Computed values

- Ca2MgAu4Ga3 [P-4m2], neutral Au vacancy (site 3 of 3), 30-atom cell, from the pure elements: mBEEF (remark: doubtful: it includes the strain energy of another functional's geometry) formation energy E_f 2.18 eV
- CaN₄Si₂Zn [#82], neutral Si vacancy defect (site 1 of 2), 40-atom cell, from the pure elements: PET-OMat-S (machine-learned potential) formation energy E_f 8.95 eV
- Pt₂Se₃Te, neutral Pt vacancy defect (next to 4 Se and 2 Te) in a sheet, 24-atom cell, from the pure elements: HSE06+D3(BJ) (remark: doubtful: it includes the strain energy of another functional's geometry) formation energy E_f 2.82 eV
- Zr4PtCu [P4/mmm], neutral Pt-on-Zr antisite (14-fold site), 24-atom cell, from the pure elements: MS0 (remark: doubtful: it includes the strain energy of another functional's geometry) formation energy E_f -0.05 eV
- BaCaGa₂Si₂ [#194], neutral Ga vacancy defect, 36-atom cell, from the pure elements: PBEsol formation energy E_f 1.57 eV
- CuNi₃S₈ [#148], neutral S vacancy defect (next to 3 Ni and 1 S), 24-atom cell, from the pure elements: PBEsol formation energy E_f 1.03 eV
- AgHf₅Sn₃ [#193], neutral Hf-on-Ag antisite defect, 36-atom cell, from the pure elements: SevenNet-l3i5 (machine-learned potential) formation energy E_f 0.45 eV
- Cl₃KTc [#9], neutral K vacancy defect (site 1 of 2), 40-atom cell, from the pure elements: r²SCAN+rVV10 (remark: doubtful: it includes the strain energy of another functional's geometry) formation energy E_f 3.54 eV
- In₅Rh [#140], neutral In vacancy defect (9-fold site), 24-atom cell, In-rich: PBEsol (remark: doubtful) formation energy E_f 0.57 eV
- B7P4AsSb2 [Cm], neutral P vacancy (site 2 of 4), 28-atom cell, from the pure elements: PET-OMat-S+D3(BJ) (machine-learned potential) (remark: doubtful: the cell, or its vacuum, may be too small for this result) formation energy E_f 5.95 eV
- Sc₈Ta [#139], neutral Sc vacancy defect (next to 11 Sc and 1 Ta), 27-atom cell, Ta-rich: PBEsol formation energy E_f 1.82 eV
- CaY₈ [#139], neutral Y vacancy defect (next to 2 Ca and 10 Y), 27-atom cell, Y-rich: r2SCAN formation energy E_f 1.53 eV
- La5LuO9 [P3m1], neutral O vacancy (site 1 of 9), 45-atom cell, from the pure elements: r2SCAN (remark: doubtful: it includes the strain energy of another functional's geometry) formation energy E_f 6.93 eV
- PtAuGa2 [P-3m1], neutral H interstitial, 36-atom cell, from the pure elements: PET-OMat-S (machine-learned potential) formation energy E_f 0.69 eV
- Co₅Mn₆Pt [#71], neutral Co vacancy defect (site 2 of 3), 24-atom cell, from the pure elements: vdW-DF-cx (remark: doubtful: it includes the strain energy of another functional's geometry) formation energy E_f 1.99 eV
- BiCsNa₂ [#166], neutral Na vacancy defect, 32-atom cell, from the pure elements: r2SCAN formation energy E_f 1.20 eV
- AlNaP₂Se₆, neutral Na vacancy defect in a sheet, 40-atom cell, from the pure elements: WC (remark: doubtful: it includes the strain energy of another functional's geometry) formation energy E_f 3.30 eV
- CsGaSe₂ [#15], neutral Ga vacancy defect, 32-atom cell, from the pure elements: r2SCAN formation energy E_f 3.90 eV
- BiCa₂O₆Ta [#148], neutral O vacancy defect, 30-atom cell, from the pure elements: LAK (remark: doubtful: it includes the strain energy of another functional's geometry) formation energy E_f 4.53 eV
- Mg13Co [C2/m], neutral Mg vacancy (site 1 of 5), 28-atom cell, Mg-rich: LDA (remark: doubtful: it includes the strain energy of another functional's geometry) formation energy E_f 0.99 eV
- In₂PdY₆ [#189], neutral B interstitial, 27-atom cell, from the pure elements: r²SCAN+SOC (remark: doubtful: it includes the strain energy of another functional's geometry) formation energy E_f -0.09 eV
- Pb5Sn3SSe7 [Pm], neutral Se-on-Pb antisite (site 2 of 5), 32-atom cell, from the pure elements: HSE06 (remark: doubtful: it includes the strain energy of another functional's geometry) formation energy E_f 2.05 eV
- In₅Te₈Zn [#5], neutral Te vacancy defect (site 4 of 4), 28-atom cell, from the pure elements: PET-OMat-S (machine-learned potential) formation energy E_f 1.06 eV
- Ga₃Nb₄Ta [#15], neutral Ta vacancy defect, 32-atom cell, from the pure elements: optB88-vdW (remark: doubtful: it includes the strain energy of another functional's geometry) formation energy E_f 2.09 eV